DFT results

[PBEsol, harmonic] NaAgBi2S4 (C2): silver mean force constant ⟨F⟩ calculated with PBEsol = 34 N/m